We ran optB88-vdW on rev-vdW-DF2 geometries on an ordered monolayer of the phosphonic acid C11H26NO3P (R-PO(OH)2 → RPO3H* + ½ H2, R = 11-aminoundecyl) on pristine W(110) (3.54 molecules per nm², 1 per cell) (remark: not checked against measurements) and found that its ΔE_rxn per molecule (vs uncoated surface + gas, negative if favourable) is -4.11 eV.
We ran r2SCAN+rVV10 on rev-vdW-DF2 geometries on an ordered monolayer of the silanetriol C6H7F9O3Si (O-H* + R-Si(OH)3 → O-Si(OH)2R* + H2O, R = 1H,1H,2H,2H-perfluorohexyl) on 4H-SiC(0001), with one OH on each top Si atom (3.05 molecules per nm², 1 per cell) (remark: not checked against measurements; on the hexagonally stacked one of this polytype's two terraces; the silanes aren't cross-linked) and found that its ΔE_rxn per molecule (vs uncoated surface + gas, negative if favourable) is -1.11 eV.
When an ordered monolayer of the carboxylic acid C8H8O2 (R-COOH → RCOO* + ½ H2, R = benzyl) on bare Al(111) (3.63 molecules per nm², 1 per cell) is calculated with BEEF-vdW on rev-vdW-DF2 geometries (remark: not checked against measurements; a thicker slab binds a little more weakly), the ΔE_rxn per molecule (vs uncoated surface + gas, negative if favourable) is -2.02 eV.
We ran r2SCAN+rVV10 on rev-vdW-DF2 geometries on an ordered monolayer of the thiol C11H25NS (R-SH → RS* + H*, R = 11-aminoundecyl, H* on a surface anion) on rutile SnO2, clean (110) surface (3.11 molecules per nm², 2 per cell) (remark: not checked against measurements; sensitive to the slab's thickness) and found that its ΔE_rxn per molecule (vs uncoated surface + gas, negative if favourable) is -2.96 eV.
When an ordered monolayer of the amine C6H7N (R-NH2 → RNH2*, R = phenyl) on rutile GeO2, clean (110) surface (2.8 molecules per nm², 1 per cell) is calculated with r2SCAN+rVV10 on rev-vdW-DF2 geometries (remark: not checked against measurements; sensitive to the slab's thickness), the ΔE_rxn per molecule (vs uncoated surface + gas, negative if favourable) is -2.14 eV.
We ran rev-vdW-DF2 on an ordered monolayer of the phosphonic acid C18H39O3P (R-PO(OH)2 → RPO3H* + ½ H2, R = octadecyl) on pristine Rh(111) (4.02 molecules per nm², 1 per cell) (remark: not checked against measurements) and found that its ΔE_rxn per molecule (vs uncoated surface + gas, negative if favourable) is -2.94 eV, its SAM formation energy per area vs the unfunctionalized surface and gas-phase precursor (favorable when negative) is -11.8 eV/nm² and its bare-substrate work function is 5.45 eV.
When an ordered monolayer of the phosphonic acid C8H19O3P (R-PO(OH)2 → RPO3H* + H*, R = octyl, H* on a surface anion) on uncovered (0001) surface of the hexagonal phase of La2O3 (2.99 molecules per nm², 2 per cell) is calculated with BEEF-vdW on rev-vdW-DF2 geometries (remark: not checked against measurements; protons moved, so the layer isn't quite the equation's product; includes a rearrangement of the surface), the ΔE_rxn per molecule (vs uncoated surface + gas, negative if favourable) is -3.57 eV.
We ran BEEF-vdW on rev-vdW-DF2 geometries on an ordered monolayer of the sulfonic acid C8H18O3S (R-SO3H → RSO3* + ½ H2, R = octyl) on adsorbate-free RuAl(110) (3.19 molecules per nm², 2 per cell) (remark: not checked against measurements; r2SCAN+rVV10's magnetism here may be an artefact) and found that its ΔE_rxn per molecule (vs uncoated surface + gas, negative if favourable) is -1.75 eV and its bare-substrate work function is 4.91 eV.
When an ordered monolayer of the aminosilane C10H12F5NSi (O-H* + R-SiMe2(NMe2) → O-SiMe2R* + HNMe2, R = pentafluorophenyl) on α-quartz SiO2(0001) with 9.7 geminal silanols per nm² (1.95 molecules per nm², 2 per cell) is calculated with r2SCAN+rVV10 on rev-vdW-DF2 geometries (remark: not checked against measurements), the ΔE_rxn per molecule (vs uncoated surface + gas, negative if favourable) is -0.96 eV.
When an ordered monolayer of the thiol C11H24OS (R-SH → RS* + H*, R = 11-hydroxyundecyl, H* on a surface anion) on rutile TiO2, clean (110) surface (3.49 molecules per nm², 2 per cell) is calculated with optB88-vdW on rev-vdW-DF2 geometries (remark: not checked against measurements; sensitive to the slab's thickness; protons moved, so the layer isn't quite the equation's product), the ΔE_rxn per molecule (vs uncoated surface + gas, negative if favourable) is -2.27 eV.
We ran optB88-vdW on rev-vdW-DF2 geometries on an ordered monolayer of the carboxylic acid C7H5F9O2 (R-COOH → RCOO* + ½ H2, R = 1H,1H,2H,2H-perfluorohexyl) on bare Ni(111) (2.75 molecules per nm², 1 per cell) (remark: not checked against measurements) and found that its ΔE_rxn per molecule (vs uncoated surface + gas, negative if favourable) is -1.52 eV.
When an ordered monolayer of the thiol C12H26S (R-SH → RS* + H*, R = dodecyl, H* on a surface anion) on adsorbate-free RuO2(110) (3.4 molecules per nm², 2 per cell) is calculated with rev-vdW-DF2 (remark: not checked against measurements; r2SCAN+rVV10's magnetism here may be an artefact; without spin, though the layer may be magnetic), the ΔE_rxn per molecule (vs uncoated surface + gas, negative if favourable) is -2.98 eV and the SAM formation energy per area vs the unfunctionalized surface and gas-phase precursor (favorable when negative) is -10.1 eV/nm².
When an ordered monolayer of the amine C6H7N (R-NH2 → RNH2*, R = phenyl) on adsorbate-free θ-phase TaN(0001) with Ta as the top layer (3.36 molecules per nm², 1 per cell) is calculated with r2SCAN+rVV10 on rev-vdW-DF2 geometries (remark: not checked against measurements; the uncoated surface has a lower, rebuilt form; a ring has leant over, and binds through its carbons), the ΔE_rxn per molecule (vs uncoated surface + gas, negative if favourable) is -3.33 eV.
When an ordered monolayer of C6H6O (R-OH → RO* + ½ H2, R = phenyl) on pristine Ir(111) (3.93 molecules per nm², 2 per cell) is calculated with optB88-vdW on rev-vdW-DF2 geometries (remark: not checked against measurements; a thicker slab probably binds a little more strongly; a ring has leant over, and binds through its carbons), the ΔE_rxn per molecule (vs uncoated surface + gas, negative if favourable) is -0.90 eV.
We ran optB88-vdW on rev-vdW-DF2 geometries on an ordered monolayer of the amine C6H7N (R-NH2 → RNH2*, R = phenyl) on bare tetragonal SrTiO3(001), SrO-ended (2.2 molecules per nm², 2 per cell) (remark: not checked against measurements; protons moved, so the layer isn't quite the equation's product) and found that its ΔE_rxn per molecule (vs uncoated surface + gas, negative if favourable) is -1.37 eV.
When an ordered monolayer of the sulfonic acid C4H10O3S (R-SO3H → RSO3* + ½ H2, R = butyl) on pristine Au(111) (3.43 molecules per nm², 1 per cell) is calculated with optB88-vdW on rev-vdW-DF2 geometries (remark: not checked against measurements; without the herringbone reconstruction), the ΔE_rxn per molecule (vs uncoated surface + gas, negative if favourable) is -0.53 eV.
When an ordered monolayer of the phosphonic acid C12H24F3O3P (R-PO(OH)2 → RPO3H* + H*, R = 12,12,12-trifluorododecyl, H* on a surface anion) on bare GaN(10-10) (3.04 molecules per nm², 1 per cell) is calculated with BEEF-vdW on rev-vdW-DF2 geometries (remark: not checked against measurements; protons moved, so the layer isn't quite the equation's product), the ΔE_rxn per molecule (vs uncoated surface + gas, negative if favourable) is -5.69 eV.
We ran BEEF-vdW on rev-vdW-DF2 geometries on an ordered monolayer of the thiol C8H18S (R-SH → RS* + H*, R = octyl, H* on a surface anion) on clean α-Al2O3(1-102) surface (2.74 molecules per nm², 2 per cell) (remark: not checked against measurements) and found that its ΔE_rxn per molecule (vs uncoated surface + gas, negative if favourable) is -1.52 eV.
When an ordered monolayer of the phosphonic acid C4H11O3P (R-PO(OH)2 → RPO3H* + ½ H2, R = butyl) on bare CoSi2(111), ending in a Si-Co-Si trilayer (4.1 molecules per nm², 2 per cell) is calculated with rev-vdW-DF2 (remark: not checked against measurements; a packing that reacted further is lower, so the layer may not last), the ΔE_rxn per molecule (vs uncoated surface + gas, negative if favourable) is -2.27 eV and the SAM formation energy per area vs the unfunctionalized surface and gas-phase precursor (favorable when negative) is -9.3 eV/nm².
When an ordered monolayer of the carboxylic acid C8H8O2 (R-COOH → RCOO* + ½ H2, R = benzyl) on pristine Ru(0001) (3.97 molecules per nm², 2 per cell) is calculated with rev-vdW-DF2 (remark: not checked against measurements), the ΔE_rxn per molecule (vs uncoated surface + gas, negative if favourable) is -1.92 eV, the SAM formation energy per area vs the unfunctionalized surface and gas-phase precursor (favorable when negative) is -7.6 eV/nm² and the bare-substrate work function is 5.34 eV.
We ran r2SCAN+rVV10 on rev-vdW-DF2 geometries on an ordered monolayer of the sulfonic acid C10H5F17O3S (R-SO3H → RSO3* + H*, R = 1H,1H,2H,2H-perfluorodecyl, H* on a surface anion) on unpassivated (010) face of β-Ga2O3 (2.91 molecules per nm², 2 per cell) (remark: not checked against measurements; the uncoated surface has a lower, rebuilt form) and found that its ΔE_rxn per molecule (vs uncoated surface + gas, negative if favourable) is -4.02 eV.
We ran optB88-vdW on rev-vdW-DF2 geometries on an ordered monolayer of the thiol C6HF5S (R-SH → RS* + ½ H2, R = pentafluorophenyl) on bare TiN(100) (3.74 molecules per nm², 2 per cell) (remark: not checked against measurements) and found that its ΔE_rxn per molecule (vs uncoated surface + gas, negative if favourable) is -1.92 eV.
When an ordered monolayer of the thiol C6H6S (R-SH → RS* + ½ H2, R = phenyl) on bare WC(0001), ending in W (4.55 molecules per nm², 2 per cell) is calculated with rev-vdW-DF2 (remark: not checked against measurements), the ΔE_rxn per molecule (vs uncoated surface + gas, negative if favourable) is -2.72 eV, the SAM formation energy per area vs the unfunctionalized surface and gas-phase precursor (favorable when negative) is -12.4 eV/nm² and the bare-substrate work function is 5.12 eV.
We ran BEEF-vdW on rev-vdW-DF2 geometries on an ordered monolayer of the sulfonic acid C18H38O3S (R-SO3H → RSO3* + H*, R = octadecyl, H* on a surface anion) on adsorbate-free AlN(10-10) (3.24 molecules per nm², 1 per cell) (remark: not checked against measurements) and found that its ΔE_rxn per molecule (vs uncoated surface + gas, negative if favourable) is -6.02 eV.
We ran BEEF-vdW on rev-vdW-DF2 geometries on an ordered monolayer of C6H6O (R-OH → RO* + ½ H2, R = phenyl) on pristine Mo(110) (4.09 molecules per nm², 2 per cell) (remark: not checked against measurements; a ring has leant over, and binds through its carbons) and found that its ΔE_rxn per molecule (vs uncoated surface + gas, negative if favourable) is -1.40 eV.
When an ordered monolayer of C6H6O (R-OH → RO* + ½ H2, R = phenyl) on bare Pt(111) (3.75 molecules per nm², 1 per cell) is calculated with BEEF-vdW on rev-vdW-DF2 geometries (remark: not checked against measurements), the ΔE_rxn per molecule (vs uncoated surface + gas, negative if favourable) is 0.23 eV and the bare-substrate work function is 5.93 eV.
We ran BEEF-vdW on rev-vdW-DF2 geometries on an ordered monolayer of the thiol C10H5F17S (R-SH → RS* + H*, R = 1H,1H,2H,2H-perfluorodecyl, H* on a surface anion) on adsorbate-free MgO(100) (3.79 molecules per nm², 2 per cell) (remark: not checked against measurements; protons moved, so the layer isn't quite the equation's product) and found that its ΔE_rxn per molecule (vs uncoated surface + gas, negative if favourable) is -1.29 eV.
We ran r2SCAN+rVV10 on rev-vdW-DF2 geometries on an ordered monolayer of the amine C8H19N (R-NH2 → RNH2*, R = octyl) on pristine Nb(110) (5.21 molecules per nm², 2 per cell) (remark: not checked against measurements) and found that its ΔE_rxn per molecule (vs uncoated surface + gas, negative if favourable) is -1.50 eV and its bare-substrate work function is 4.67 eV.
We ran optB88-vdW on rev-vdW-DF2 geometries on an ordered monolayer of the thiol C18H38S (R-SH → RS* + ½ H2, R = octadecyl) on adsorbate-free NiAl(110) (3.46 molecules per nm², 2 per cell) (remark: not checked against measurements) and found that its ΔE_rxn per molecule (vs uncoated surface + gas, negative if favourable) is -3.19 eV.
We ran optB88-vdW on rev-vdW-DF2 geometries on an ordered monolayer of the phosphonic acid C18H39O3P (R-PO(OH)2 → RPO3* + H2, R = octadecyl) on pristine Ta(110) (5.21 molecules per nm², 2 per cell) (remark: not checked against measurements) and found that its ΔE_rxn per molecule (vs uncoated surface + gas, negative if favourable) is -5.76 eV.
We ran r2SCAN+rVV10 on rev-vdW-DF2 geometries on an ordered monolayer of the thiol C8H18S (R-SH → RS* + ½ H2, R = octyl) on pristine Re(0001) (4.36 molecules per nm², 2 per cell) (remark: not checked against measurements) and found that its ΔE_rxn per molecule (vs uncoated surface + gas, negative if favourable) is -2.82 eV and its bare-substrate work function is 5.17 eV.
We ran r2SCAN+rVV10 on rev-vdW-DF2 geometries on an ordered monolayer of the carboxylic acid C13H10O2 (R-COOH → RCOO* + H*, R = biphenyl-4-yl, H* on a surface anion) on bare wurtzite ZnO(10-10) (2.39 molecules per nm², 2 per cell) (remark: not checked against measurements) and found that its ΔE_rxn per molecule (vs uncoated surface + gas, negative if favourable) is -3.19 eV.